DFT results

Compound & Space group & Case & experiment & Theory & Remark & Heat of formation [eV per atom] \\
\hline
trigonal Cu3AgTa2 & P3m1 & - & - & r2SCAN & - & 0.27 \\
trigonal AlBP2 & P-3m1 & - & - & PET-OMat-S (machine-learned potential) & doubtful: it includes the strain energy of another functional's geometry & 0.12 \\
tetragonal ZrSnBa2O6 & P4/mmm & - & - & PBE & - & -2.69 \\
orthorhombic ZnPdMgCa2 & Imm2 & - & - & PBEsol & - & -0.41 \\
rhombohedral PbSi9 & R3m & - & - & r²SCAN+rVV10 & doubtful: it includes the strain energy of another functional's geometry & 0.15 \\
LaGdRu6Sn4 & P6/mmm & - & - & PBEsol & - & -0.13 \\
hexagonal BiInCu3Ag & P-6m2 & - & - & PET-MAD-S 1.6 (machine-learned potential) & - & 0.28 \\
tetragonal SnCdSTe & P4/mmm & - & - & PBE & - & -0.28 \\
hexagonal tungsten mononitride & P6_3mc & - & WN (δ, WC-type, P-6m2): formation enthalpy = -24.5 kJ/mol (298 K) & PBE & doubtful: it includes the strain energy of another functional's geometry & -0.07 \\
orthorhombic ZnCdO2 & Pmc2_1 & - & - & PBE & - & -1.21 \\
SnGePb3 & Cm & - & - & LDA & doubtful: it includes the strain energy of another functional's geometry & 0.24 \\
tetragonal Ga4Pt4YLa & P4mm & - & - & PBE & - & -0.95 \\
tetragonal SnInAg6 & P4/mmm & - & - & LDA & - & -0.04 \\
rhombohedral Ru4Ge3Si & R3 & - & - & LAK & doubtful: it includes the strain energy of another functional's geometry & -0.36 \\
InSbSeTe2 & - & freestanding sheet & - & PBEsol & - & -0.23 \\
cubic erbium monosulfide & F-43m & - & - & PET-OMat-S (machine-learned potential) & - & -1.53 \\
trigonal Ti3SSe5 & P3m1 & - & - & PBE+D3(BJ) & - & -1.17 \\
LiBe2Ge2 & P4/nmm & - & - & PET-MAD-S 1.6 (machine-learned potential) & - & 0.00 \\
Ge2SbScO5 & P3m1 & - & - & rev-vdW-DF2 & - & -1.70 \\
orthorhombic Mo3WN2 & Imm2 & - & - & PBE & - & -0.25 \\
GeBiIn3Te7 & P3m1 & - & - & rVV10 & - & -0.20 \\
hexagonal PbHCl & P6_3/mmc & - & - & PBE & - & -0.38 \\
trigonal WNbSTe3 & P3m1 & - & - & LDA & doubtful: it includes the strain energy of another functional's geometry & -0.42 \\
stannite Cu2MnSnS4 & I-42m & - & - & optB86b-vdW & doubtful: it includes the strain energy of another functional's geometry & -0.49 \\